LaGdAl₂O₆ (lanthanum gadolinium aluminum oxide) (R32) by r2SCAN → formation enthalpy -3.6 eV/atom
Ge1 O2 (P-3m1) by PBE → mass density 4.24 g/cm3, energy relative to competing phases 104 meV per atom, cohesive energy 4.81 eV/atom; vs experiment: Ge1 O2 (amorphous): density 3.604 g/cm³; Ge1 O2 (rutile, P42/mnm): cohesive energy 340.9 kcal/mol
Mn₂V₄O₁₃ (manganese vanadium oxide) (P-1) by r2SCAN+U → mass density 3.16 g/cm3
TlNbCl₆ (thallium niobium chloride) (C2/c) by PBE → formation enthalpy -1.3 eV/atom
Ba2CuOsO6 (I4/mmm) by r2SCAN → largest site-resolved magnetic moment 0.78 μB, magnetic polarization J 0.22 T, spin polarization ratio at the Fermi energy (absolute value) 70 %, E(lowest non-FM order) − E(FM) 6 meV per magnetic atom
NpB₂ (neptunium boride) (P6/mmm) by r2SCAN → calculated band-gap energy 0.0 eV
Au2O(BO3) (C2/m) by HSE06 → calculated smallest direct band-gap energy Eg,dir 2.48 eV
Au2O(SO4) (Cmme) by HSE06 → calculated band-gap energy 1.0 eV
KBiS₂ (potassium bismuth sulfide) (Fd-3m) by r2SCAN → formation enthalpy -0.9 eV/atom
Ti₃Rh₄Sn₄ intermetallic (R-3m) by r2SCAN → cell volume per atom 19 Å³ per atom
LaCuSnS₃ (lanthanum copper tin sulfide) (Cmcm) by r2SCAN → net magnetic moment μ 0.0 μB per atom
K₄TiMn₂Sb₄ (potassium titanium manganese antimonide) (I-42m) by r2SCAN+rVV10 → net magnetic moment μ 0.0 μB per atom
Dy1 H1 O1 (Pnma) by r2SCAN → cell volume per atom 12 Å³ per atom
Na₄FeO₃ (sodium iron oxide) (Pmmn) by r2SCAN → calculated smallest direct band-gap energy Eg,dir 1.13 eV
Na1 O3 Rb1 Si1 (C2/m) by r2SCAN → cell volume per atom 17 Å³ per atom
NaYTe₂ (sodium yttrium telluride) (R3m) by r2SCAN → mass density 4.68 g/cm3, cohesive energy 3.99 eV/atom
SmNi2Sn2 (P21/m) by PBE → mass density 8.43 g/cm3, energy relative to competing phases -23 meV per atom, N(EF) 0.62 per eV per atom
Sc₂Ni₃Be₇ intermetallic (P6/mmm) by r2SCAN → net magnetic moment μ 0.0 μB per atom
NaAgO (sodium silver oxide) (I4/mmm) by HSE06 → calculated smallest direct band-gap energy Eg,dir 2.64 eV
Mn1 O6 Sr2 Te1 (I4/m) by r2SCAN+U → mass density 5.79 g/cm3, energy relative to competing phases -44 meV per atom
Fe1 Pb1 Sb2 Te5 (P4₂/m) by r2SCAN+rVV10 → mass density 6.43 g/cm3, energy relative to competing phases 123 meV per atom, cohesive energy 2.98 eV/atom, N(EF) 0.17 per eV per atom
La₄Hf₃O₁₂ (lanthanum hafnium oxide) (R-3) by PBE → calculated smallest direct band-gap energy Eg,dir 4.27 eV
YIrB (yttrium iridium boride) (P2₁3) by PBE → net magnetic moment μ 0.0 μB per atom
S2O2Cl5 (R3), no spin by r2SCAN+D4 → mass density 2.07 g/cm3